rhombohedral GeBi2Te4 in R-3m, (10-10)-plane biaxial strain: +2%, cell clamped out of plane
functional: vdW-DF-C09
electron band mass: 0.10 m0

rhombohedral Ta2BaAs2O11 in R-3m, strained +1.5% in shear between [1-100] and [11-20]
functional: r2SCAN
electron band mass: 0.68 m0

monoclinic C2P2O6Te2 in C2/c, external pressure of 6 GPa
functional: LDA
electron band mass: 0.65 m0

orthorhombic Sr5Se2S2Te in Immm
functional: PBEsol
remark: doubtful
electron band mass: 0.40 m0